Calculated properties

| Formula | Space group | System | Theory | Remark | Result | expt. |
|---|---|---|---|---|---|---|
| NaPtBi | P63/mmc | - | LDA | - | bulk modulus 86 GPa | - |
| Al2Ni | Fm-3m, cubic | - | r2SCAN | - | volume 14.9 Å³/atom | - |
| Hf3N3Y | R-3m, rhombohedral | - | r2SCAN | - | volume 14.0 Å³/atom | - |
| F5GaHg | C2/c, monoclinic | - | G0W0 with the Bethe-Salpeter equation (from r²SCAN) | estimated for the indirect exciton, with the direct one at 4.97 eV | computed optical gap by G0W0 and the Bethe-Salpeter equation 4.87 eV | - |
| Co2GaGe | Fm-3m | - | r2SCAN | - | density 9.17 g/cm³; energy above competing phases 87 meV/atom; cohesive energy 4.10 eV/atom; states at Fermi level 0.31 per eV per atom | - |
| SrCuZnF7 | P21/c | - | r2SCAN | - | largest atomic moment 1.19 μB; magnetisation 0.00 T; lead of parallel spins over the best other order -11 meV per magnetic atom | - |
| rock-salt lead(II) selenide | Fm-3m, cubic | - | r2SCAN | - | shear modulus 30 GPa; Young's modulus 74 GPa | shear modulus 25.4 GPa, Young's modulus 64.3 GPa (polycrystal, PECS sintered, resonant ultrasound spectroscopy) |
| La3O6Sc | R-3, rhombohedral | - | r2SCAN | - | volume 16.5 Å³/atom | - |
| Bi3V | Pnma, orthorhombic | (100) slab | r²SCAN+rVV10 | - | surface energy 0.42 J/m2 | - |
| CaCu5-type Cu5Y | - | - | r2SCAN | - | net magnetic moment 0.00 μB/atom | - |
| NbO5Sc2 | P2_1/c, monoclinic | - | r2SCAN | - | density 4.18 g/cm³; energy above competing phases 69 meV/atom; cohesive energy 7.00 eV/atom | - |
| MnRh3Sb4 | P2/m, monoclinic | - | r²SCAN+rVV10 | - | density 9.11 g/cm³; cohesive energy 4.45 eV/atom; states at Fermi level 0.483 per eV per atom | - |
| NbPO5 | C2221 | - | r2SCAN | - | electronic permittivity by r2SCAN 4.29 | - |
| BaLaNbO6Ti | P-43m, cubic | - | r2SCAN | - | formation energy -3.27 eV/atom | - |
| BRu3 | P6_322, hexagonal | (11-22) slab | r2SCAN | - | surface energy 2.09 J/m2 | - |
| ZrO2 (zirconium dioxide) | P2_1/m, monoclinic | spin-restricted | r²SCAN+rVV10 | - | density 5.83 g/cm³; cohesive energy 7.67 eV/atom | ZrO2 (monoclinic, P21/c): cohesive energy 7.63 eV per atom (atomization enthalpy at 298 K, thermochemical cycle); ZrO2 (phase not stated): density 6.1 g/cm³ (ceramic, approximate value) |
| Cu2O7Si2 | R3, rhombohedral | - | r²SCAN+U | - | density 3.14 g/cm³; energy above competing phases 182 meV/atom | - |
| Al2O5SnZn | Cm, monoclinic | - | r²SCAN+rVV10 | - | volume 11.2 Å³/atom | - |
| Lu2VMnC3 | Cm | - | r2SCAN | - | net magnetic moment 0.00 μB/atom | - |
| CaN12NaNi2Ti8 | C2/m, monoclinic | - | PBEsol+DMFT at 600 K with a fixed double counting, paramagnetic | - | paramagnet's gap by DMFT 0.0 eV; mass enhancement by DMFT 1.98; electronic heat capacity coefficient γ by DMFT, per formula unit 48.2 mJ/(mol K²); largest instantaneous local moment along one axis by DMFT 1.39 μB; paramagnet's largest lasting local moment along one axis by DMFT 0.50 μB | - |
| PrH3 (praseodymium trihydride) | Pnnm, orthorhombic | (100) slab | r2SCAN | - | surface energy 0.86 J/m2 | - |
| LiBiO2 | Fdd2 | - | optB86b-vdW | - | density 7.58 g/cm³; energy above competing phases 111 meV/atom | - |
| As3La4 | I-43d, cubic | (100) slab | r2SCAN | - | surface energy 0.94 J/m2 | - |
| LiO4Os | I-4m2, tetragonal | - | r2SCAN | the magnetic order is undecided | largest atomic moment 0.29 μB; magnetisation 0.00 T; lead of parallel spins over the best other order -1 meV per magnetic atom | - |
| YMn2Co | P-1 | - | r2SCAN | - | formation energy -0.13 eV/atom | - |
| NNaOZr | Pmmn, orthorhombic | - | r²SCAN+rVV10 | - | bulk modulus 127 GPa | - |
| AgSbSe | P-1, triclinic | (111) slab | r²SCAN+rVV10 | - | surface energy 0.45 J/m2 | - |
| CoBi3 | P-3m1 | - | r²SCAN+rVV10 | the magnetic order is undecided | net magnetic moment 0.47 μB/atom | - |
| B2Fe2OsY | R-3m, rhombohedral | - | r2SCAN | - | shear modulus 107 GPa; Young's modulus 271 GPa | - |
| Er2MoO5 | C2/m, monoclinic | - | HSE06 | 4f levels left out | computed least direct gap 1.29 eV | - |
| Y2NiSnSe6 | P21/m | - | r²SCAN+rVV10 | - | formation energy -1.22 eV/atom | - |
| KNH2 (potassium amide) | P2_1/m, monoclinic | - | r2SCAN | - | net magnetic moment 0.00 μB/atom | - |